HSE06 hybrid DFT run on Ga1 H4 I1 Sr1 (C2/m) finished: theoretical band gap = 4.6 eV
HSE06 hybrid DFT run on Au1 Cs1 Pb2 (Cmcm) finished: theoretical band gap = 0.0 eV